formula, space group, system, method, remark, isotropic ¹⁷⁷Hf hyperfine coupling a [MHz], axial ¹⁷⁷Hf hyperfine coupling b (A∥ = a + 2b) [MHz]
HfO2, Pca21, "Y on Hf's site next to Y on Hf's site, charge -1, spin 1/2, about C1 symmetry, nucleus: Hf with 7 O at 2.05 to 2.21 Å, 2.15 Å from the atom with the most spin", r²SCAN on HSE06 geometries, this charge is never the stable one; the electron may be partly the host's own; the isotropic part lacks core polarization, -19.3, 0.57